{"formula": "non-crystalline In–Ga–Zn oxide with [In]:[Ga]:[Zn] = 1:3:2", "case": "O atom (neighbours Ga at 1.88 Å (which has 4 O), Ga at 1.90 Å (3 O), Ga at 1.91 Å (4 O); 1.79 Å from the defect) at an O vacancy (charge +1; the missing O was bonded to 3 Ga; nearest metals Ga at 2.1 Å, Ga at 2.5 Å, Ga at 2.6 Å, Zn at 2.7 Å and Ga at 3.5 Å)", "xc": "HSE06 on r2SCAN geometries", "remark": "not checked against measurements; a learned potential made the glass; this form is never the stable one in HSE06", "oxygen-17 isotropic hyperfine coupling (HFC) [MHz]": -80.0, "smallest-magnitude ¹⁷O A-tensor principal component [MHz]": -68.0, "oxygen-17 principal hyperfine parameter A of intermediate magnitude [MHz]": -69.0, "principal ¹⁷O hyperfine coupling constant of largest magnitude [MHz]": -104}
{"formula": "Al3Ru2", "sg": "I4/mmm", "case": "vacancy-assisted Hf migration, replacing aluminum, with an aluminum-site vacancy as its partner", "xc": "r²SCAN", "net Bader charge of the Hf atom in the transition state [e]": 1.35, "transition-state hafnium magnetic moment [μB]": 0, "relaxation volume at the saddle point [Å³]": 2.6, "shortest Hf–Ru separation in the transition-state geometry [Å]": 2.57, "shortest Hf–Al separation in the transition-state geometry [Å]": 2.71}
{"formula": "non-crystalline In–Ga–Zn oxide with [In]:[Ga]:[Zn] = 1:4:1", "case": "O atom (bonded to 3 Ga; 2.88 Å from the defect) at an O vacancy (charge +2; the missing O was bonded to 1 In and 2 Ga; nearest metals Ga at 2.6 Å, In at 2.6 Å, Ga at 2.8 Å, Ga at 3.0 Å and Ga at 3.2 Å)", "xc": "LAK on r2SCAN geometries", "remark": "such values missed their lab check; a learned potential made the glass", "C_Q(¹⁷O) [MHz]": 4.52}
{"formula": "ordered Hf0.5Zr0.5O2", "sg": "Pc", "case": "nearest-neighbor La_Zr–Ti_Hf pair, polar orthorhombic phase, Hf and Zr in alternate (001) planes, charge 0, spin 1/2, about C1 symmetry, nucleus: O with 1 Ti at 1.92 Å, 1 O at 2.13 Å, 1 Zr at 2.13 Å and 1 La at 2.39 Å, 2.13 Å from the atom with the most spin", "xc": "PBEsol on HSE06 geometries", "remark": "a lower, rearranged state exists", "¹⁷O hyperfine coupling (Axx + Ayy + Azz)/3 [MHz]": -36.6, "axial component of the ¹⁷O hyperfine tensor, (A∥ − A_iso)/2 [MHz]": -56.6, "¹⁷O quadrupole coupling constant [MHz]": -5.25, "N↑ − N↓ in the atom's Voronoi cell [electrons]": 0.361}
{"formula": "pristine (111) facet of Rh", "case": "ordered monolayer of the thiol C10H5F17S (R-SH → RS* + ½ H2, R = 1H,1H,2H,2H-perfluorodecyl), 2-molecule cell, 3.22 molecules/nm²", "xc": "r2SCAN+rVV10 on rev-vdW-DF2 geometries", "remark": "this kind of calculation missed its lab check; such changes were mostly too negative", "overlayer-induced change in work function ΔW [eV]": -0.06}
{"formula": "zinc blende GaSb", "case": "I_Sb", "xc": "r2SCAN+rVV10", "QTAIM charge of the I atom with the defect in the +2 charge state [e]": -0.42, "QTAIM charge of the I atom with the defect in the +1 charge state [e]": -0.41, "QTAIM charge of the I atom with the defect in the 0 charge state [e]": -0.46}
{"formula": "HfSiO4", "sg": "I41/amd", "case": "Zn on Hf's site, net spin 1 μB at charge +1 and 0 μB at charge 0", "xc": "DD-r2SCAN", "remark": "the same atoms are lower as another defect; such values missed their lab check", "vertical transition energy for radiative electron capture, initial charge state +1 [eV]": 5.71, "vertical valence-band-to-defect transition energy, initial charge +1 [eV]": 2.88}
{"formula": "initially bare 4H-SiC(11-20), after adsorbing 14.9 S per nm²", "case": "1.07 nm² cell", "xc": "HSE06//r2SCAN+rVV10", "remark": "a rebuilt layer, which a real surface needn't reach; r2SCAN+rVV10 missed its lab check on level shifts", "valence-band maximum (VBM) of the upper half-slab on the absolute vacuum scale [eV]": -6.04, "LUMO level of the upper half of the slab relative to vacuum [eV]": -4.80}
{"formula": "(001)-oriented polar orthorhombic HfO2 (space group Pca2_1) between short-circuited (110)-oriented tungsten electrodes", "case": "8 cation planes thick, bcc W strained to fit the film, abrupt single-domain model, polarization counted from cubic fluorite, with 1 O removed for each outermost cation at its top interface, polarized toward the top interface, planes counted from the interface that the polarization points away from", "xc": "r2SCAN+rVV10", "remark": "not checked against measurements", "layer-resolved density of states at EF for cation layer 1 [per eV per cation]": 0.12, "layer-resolved density of states at EF for cation layer 2 [per eV per cation]": 0.0075, "layer-resolved density of states at EF for cation layer 3 [per eV per cation]": 0.00043, "layer-resolved density of states at EF for cation layer 4 [per eV per cation]": 5.3e-05, "layer-resolved density of states at EF for cation layer 5 [per eV per cation]": 0.00030, "layer-resolved density of states at EF for cation layer 6 [per eV per cation]": 0.0045}
{"formula": "C", "sg": "Fd-3m", "case": "nearest-neighbor Bi_C–V_C pair, in the most stable geometry along its diffusion pathway", "xc": "GGA-PBEsol", "remark": "depends on the cell's size; the same calculation in r2SCAN missed its lab check", "lowest principal value of the elastic dipole tensor for q = -1, EF = E_VBM (positive = expansive) [eV]": 7.7, "middle of the three eigenvalues of the elastic dipole P, charge state q = -1, Fermi level pinned at the VBM, P > 0 for expansion [eV]": 54.2, "largest principal elastic dipole component, q = -1, Fermi level referenced to and set at the VBM (positive sign for lattice dilation) [eV]": 54.2}
{"formula": "Si–O bond cleavage in Si(OSiH3)(OH)2-OSiH3 (a cluster model of SiO2) by HF2⁻ in aqueous solution", "case": "2 extra explicit H2O, [etchant] = 1 M, associative pathway", "xc": "ωB97M-V/SMD//B3LYP-D4", "remark": "this method missed its lab check; the change with temperature is unreliable", "Gibbs free energy of activation ΔG‡ at 80 °C for the greatest climb from the reactants or any previously reached minimum [kJ/mol]": 53.4, "log10 k (Eyring, per bond, k in s⁻¹, 80 °C, 1 M etchant)": 5.0}
{"formula": "B2Ti", "sg": "P6/mmm", "case": "Mg interstitial migration", "xc": "optB86b-vdW on r2SCAN geometries", "remark": "not checked against measurements; may not be converged with the cell's size", "formation energy of the highest transition state for Mg migration, referenced to bulk Mg [eV]": 12.12}
{"formula": "TiO2/SiO2 superlattice (anatase structure, (100) orientation)", "case": "2 and 2 cation planes in turn, stress-free, space group P2/m, the ideal anatase cell's axes, single domain at 0 K and fixed strain", "xc": "GGA-PBEsol", "remark": "the same calculation in r2SCAN+rVV10 missed its lab check", "smallest principal static dielectric constant εs,min": 11.1, "middle principal value of the diagonalised static permittivity tensor": 15.2, "static relative permittivity εr (maximum principal value)": 23.6}
{"formula": "amorphous indium zinc oxide with an atomic In:Zn ratio of 1:3", "case": "In atom (bonded to 5 O; 3.84 Å from the defect) at an O vacancy with one H 2.1 Å away (charge -1; as H on metal; the missing O was bonded to 2 In and 2 Zn; the metals nearest to the vacant site are Zn at 1.7 Å, In at 2.0 Å, Zn at 2.3 Å, In at 2.6 Å and Zn at 2.6 Å)", "xc": "r²SCAN", "remark": "not checked against measurements; a learned potential made the glass; it may ionize in a larger cell; metals trap two of the electrons, and in HSE06 such forms are almost never as stable as charge +1; without the cell's charged background, about 0.2 eV higher per unit of positive charge; with the core hole its sign may differ", "initial-state In 1s core-level binding energy shift relative to the In average in the defect-free film [eV]": 0.43, "initial-state contribution to the In 1s binding energy shift, referenced to the same atom with no defect present [eV]": -0.01}
{"formula": "gas-phase dissociation MoCpCl2 → MoCl2 + Cp", "xc": "CCSD(T)//ωB97X-D3(BJ)", "remark": "not checked against measurements", "bond dissociation energy (BDE) at 0 K [eV]": 3.95}
{"formula": "wurtzite AlN", "sg": "P6_3mc", "case": "Al_N, μ_tot(q = -1) = 1 μB, μ_tot(q = -2) = 0 μB", "xc": "DD-r2SCAN", "configuration-coordinate difference ΔQ between the q = -1 and q = -2 equilibrium geometries [amu^½ Å]": 1.47, "largest shift in atomic position between the relaxed -1 and -2 charge states [Å]": 0.15}
{"formula": "amorphous SiO2 surface with 4.1 OH groups per nm²", "case": "band of the O-H stretch of OH bonded to Si (one mode per cell) at the reacting site after the step (O)2Hf(NEtMe)2* + H2O → (O)2Hf(NEtMe)(OH)* + HNEtMe (earlier: Hf(NEtMe)4 binds at O-H and loses NEtMe as HNEtMe, then the grafted group loses NEtMe as HNEtMe to another O-H), supercell cross-section 1.5 nm²", "xc": "GGA-PBEsol", "remark": "not checked against measurements; one small patch, and a learned potential made the glass; the product may have lower forms", "IR band intensity per simulation cell (electric field along the surface normal) [km/mol]": 25}
{"formula": "reaction Al(CH3CH(CH2)CH3)2(acac)* → Al(CH3CH(CH2)CH3)2* + acac* on Al/Cu-terminated η2-CuAl(001) (axes b < c < a)", "case": "acac: acetylacetonate", "xc": "rev-vdW-DF2", "remark": "this method missed its lab check; only an estimate, as no saddle converged", "barrier height from the adsorbed reactant to the transition state [eV]": 1.53, "energy of the activated complex relative to the reactant in the gas phase [eV]": -0.91}
{"formula": "CTa", "sg": "Fm-3m", "case": "freestanding 1.93-nm-thick (111)-oriented thin film, 15-atomic-layer slab with two Ta-terminated surfaces", "xc": "PBEsol on rescaled r2SCAN geometries", "remark": "not checked against measurements", "energy ΔE above the bulk crystal at T = 0 K with Ta metal as the reservoir for atoms in excess of stoichiometry [eV/atom]": 0.150, "surface energy per nominal area at 0 K (excess atoms referenced to Ta metal) [J/m2]": 2.10}
{"formula": "CH2CN on the Ni-precovered (2.6 atoms nm⁻²), Ni/Si-terminated NiSi(111) surface", "case": "cell cross-section 1.16 nm^2", "xc": "rev-vdW-DF2", "shortest C–Ni bond length between adsorbate and surface [Å]": 2.06, "shortest C–Si bond length between adsorbate and surface [Å]": 1.94, "shortest N–Si bond length between adsorbate and surface [Å]": 1.80, "d(C–H) in the adsorbate [Å]": 1.09, "d(C–C) in the adsorbate [Å]": 1.39, "d(C–N) in the adsorbate [Å]": 1.46}
{"formula": "SiH4 on Si-terminated MnP-type RhSi(011) (cell axes b < a < c) pre-covered with 15.2 Si/nm²", "case": "cell cross-section 1.58 nm^2", "xc": "rev-vdW-DF2", "net QTAIM charge on the adsorbate [e]": -0.03, "change in work function due to adsorption [eV]": -0.04, "upper end of the adsorbate's harmonic vibrational spectrum [cm⁻¹]": 2177}
{"formula": "A-La2O3", "case": "nearest-neighbor Si_La–Zr_La pair, charge +1, spin 1/2, about Cs symmetry, nucleus: O with 5 La at 2.45 to 2.89 Å, 3.31 Å from the atom with the most spin, mean of 2 alike", "xc": "DD-PBE0 on HSE06 geometries", "remark": "this charge is never the stable one", "¹⁷O hyperfine coupling (Axx + Ayy + Azz)/3 [MHz]": -6.82, "axial component of the ¹⁷O hyperfine tensor, (A∥ − A_iso)/2 [MHz]": -1.29, "¹⁷O quadrupole coupling constant [MHz]": 0.95, "N↑ − N↓ in the atom's Voronoi cell [electrons]": 0.016}
{"formula": "Ir(Me-amd)(CO)2 adsorbed on Ir(111) precovered with 7.4 O per nm²", "case": "1.61 nm² cell, Me-amd: N,N'-dimethylacetamidinate", "xc": "r2SCAN+rVV10//rev-vdW-DF2", "remark": "the same calculation in rev-vdW-DF2 missed its lab check on clean surfaces", "adsorption energy E_ads (negative = bound) [eV]": -3.00, "shift in adsorption energy vs. the clean surface (positive if weaker) [eV]": 0.96}
{"formula": "polar o-HfO2 co-doped on the cation sublattice with Al (6.25%) and W (3.12%)", "case": "0 GPa, one Hf29Al2WO64 quasirandom supercell, spatially uniform +P to −P switching, cross-plane oxygen motion through Pbcm", "xc": "r2SCAN+rVV10", "remark": "not checked against measurements", "polarization switching barrier [meV per formula unit]": 165.9, "energy of the polarization-reversed state with respect to the starting state, for a fixed dopant arrangement [meV per formula unit]": 10.4, "half the switched polarization along c [μC/cm²]": 77.0}